First-principles data

[PET-OMAD-S (machine-learned potential)] NaHSe (space group No. 11) (remark: without LO-TO splitting): top zone-centre optical mode = 2201 cm^-1